Computed values

| Compound | Space group | Case | Method | Remark | Result |
|---|---|---|---|---|---|
| In4P2AsSb | I-4 | point defect C(As), substituted fraction x = 1/5 | r²SCAN+D3(BJ)-ATM | - | ΔE_sub 3.45 eV |
| Ru4Al7Sb | P-1 | small pair separation | r2SCAN | - | minimum distance between the two antimony atoms 2.920 Å |
| TiCo2Al | Imm2 | - | PBEsol+SOC | - | density of states within about 0.2 eV of the Fermi energy 0.635 states/eV per atom |
| Zr3PdAu2Zn3 | P-62m | - | PBEsol | - | a-axis lattice constant 7.434 Å; cell length c 3.249 Å; density 10.36 g/cc; nearest-neighbor distance averaged over all atoms 2.705 Å; minimum distance between any two atoms 2.639 Å |
| CoPt2Ni2 | R3m | - | EAM (force field) | without LO-TO splitting | ω_max(Γ) 293 cm⁻¹ |
| HfGe3Si2N8 | R3m | point defect V(Si) (q = 0) (6-fold site), calculated in a cell of 28 atoms | r2SCAN | - | mean outward relaxation of the nearest neighbours around the defect 0.184 Å; greatest distance moved by any host atom 0.224 Å |
| Sr5InGa5 | P-6m2 | point defect La(Sr) (5-fold site), substituted fraction x = 1/15 | r²SCAN+D3(BJ)+SOC | - | ΔE_sub -0.51 eV |
| Ru3Ir | P6_3/mmc | point defect Ni(Ru), substituted fraction x = 1/18 | GAM | doubtful: it includes the strain energy of another functional's geometry | ΔE_sub 0.55 eV |
| InGa3P3Sb | Pm | point defect Cd(In), substituted fraction x = 1/4 | r2SCAN | - | a-axis lattice constant 7.019 Å; unit-cell edge length b 4.027 Å; cell length c 7.098 Å; average distance from the dopant site to its 4 nearest neighbors 2.559 Å; change in cell volume per atom -0.480 % |
| B1 PbSe | - | point defect Gd(Pb), substituted fraction x = 1/16 | r2SCAN | doubtful | ΔE_sub -2.80 eV |
| WCl2Br2 | Immm | - | r2SCAN | - | calculated maximum gap around the Fermi energy 1.028 eV; calculated energy gap between occupied and unoccupied states 0.234 eV |
| Mn2AlO6 | P-31m | - | optPBE-vdW | - | magnetization M 0.56 μ_B/atom |